Calculated properties

At the DFT (r2SCAN) level, Y₃Co₂Ga in No. 123 (-0.75% biaxial strain parallel to (001)) shows a lattice constant a of 3.425 Å, a lattice constant c of 10.55 Å, a density of 6.097 g/cm³, a mean distance to the nearest neighbour of 2.951 Å, a shortest distance from Y to its first shell of neighbours of 2.908 Å and a longest distance from Y to its first shell of neighbours of 3.425 Å. According to SevenNet-l3i5 (machine-learned potential), Cu2AgNi3O6 in C2/m (remark: doubtful: the cell is unstable against strain in DFT) has a bulk modulus of 137 GPa. According to DFT (LDA), WMoRu₃Ir₃ in No. 38 has a density of states within about 0.2 eV of the Fermi level of 0.533 states/eV per atom. According to PET-OMat-S (machine-learned potential), Ag₃CuIn₂ in No. 6 (shear strain of +0.75% between the [001] and [010] directions) has an energy relative to the unstrained cell of 0.082 meV/atom and a shear stress of 0.159 GPa. At the DFT (PBEsol) level, Rh₃Ga in No. 221 shows a volume of 13.6 Å³/atom. At the MACE-MPA-0 (machine-learned potential) level, MgScIrCu in No. 216 (remark: without LO-TO splitting) shows a top optical phonon of 264 cm-1. According to hybrid DFT (HSE06), Ti₂CuAl₃ in No. 166 (+2.25% biaxial strain parallel to (112̄0)) (remark: without LO-TO splitting) has a top optical phonon of 512 cm-1. At the DFT (r2SCAN) level, InSnSb in No. 156 (uniaxially strained by +1.5% along [0001]) shows a volume of 29.7 Å³/atom. At the DFT (PBEsol) level, Au₂ZnGeTe₄ in No. 82 (in the Ag₂ZnGeTe₄ lattice) shows a lowest optical phonon at the zone centre (negative if imaginary) of 24.03 cm⁻¹. According to hybrid DFT (HSE06), ZnCdPb₂P₃As in No. 1 (remark: doubtful: it includes the strain energy of another functional's geometry) has an energy of formation of -0.02 eV/atom. At the rVV10 level, GdAuSTe in R-3m shows a density of 7.638 g/cm³, a mean distance to the nearest neighbour of 2.754 Å, a lattice constant a of 4.590 Å, a lattice constant c of 36.74 Å and a mean distance from the Gd site to its 4 nearest neighbours of 2.813 Å. According to MACE-MPA-0 (machine-learned potential), ScRhPtPd in Pmmm has a lowest optical phonon at the zone centre (negative if imaginary) of 107.8 cm⁻¹. According to PET-MAD-S 1.6 (machine-learned potential), LaCu₂B₂C in No. 139 has a bulk modulus of 132 GPa. According to hybrid DFT (HSE06), KAuH₂ in No. 71 has a calculated band gap of 1.43 eV. At the DFT (PBEsol) level, Zr₂Sn in No. 140 (remark: without LO-TO splitting) shows a top optical phonon of 259 cm-1. Measurements on MgO (periclase, Fm-3m) find a shear modulus of 132 GPa (298 K, polycrystalline average). Measurements on MgO (rock-salt, Fm-3m) find a Young's modulus of 300 GPa. At the DFT (PBEsol) level, magnesia in No. 176 shows a shear modulus (Hill average) of 34.38 GPa, a Young's modulus (Hill average) of 92.11 GPa, an elastic constant C11 of 127.5 GPa, an elastic constant C12 of 60.08 GPa and an elastic constant C13 of 85.33 GPa. According to hybrid DFT (HSE06), CoNiCuAl₃ in No. 156 (-1.6% biaxial strain parallel to (112̄0)) has a density of states within about 0.2 eV of the Fermi level of 0.272 states/eV per atom. According to DFT (PBEsol), Sb₂ScAlO₆ in No. 160 has a static permittivity of 15.3. According to DD-r2SCANH+SOC, Rb₂InBiIBr₅ in No. 1 has a calculated smallest direct gap of 1.036 eV. According to LAK, GaBNP in No. 156 (-2.4% biaxial strain parallel to (0001)) has a hole mass (harmonic mean over directions) of 0.391 m_e, an energy relative to the unstrained cell of 19.53 meV/atom and a mean in-plane stress, positive in tension of -10.76 GPa. According to MS-B86bl, V₆Mn₄CoPd in No. 139 (remark: doubtful: it includes the strain energy of another functional's geometry) has an energy of formation of -0.20 eV/atom. At the DFT (LDA) level, RbKO₂ in No. 15 (uniaxially strained by +2.25% along [001]) shows a volume of 19.1 Å³/atom. At the SevenNet-0 (machine-learned potential) level, Sr3CaCl8 in I4/mmm shows an elastic constant C44 of 7.94 GPa, a Poisson's ratio (Hill average) of 0.339, a longitudinal speed of sound in a polycrystal of 4.351 km/s, a transverse speed of sound in a polycrystal of 2.150 km/s and an elastic Debye temperature of 235.4 K. At the hybrid DFT (HSE06) level, ScTa₃Ag₄ in No. 107 shows a volume of 18.0 Å³/atom.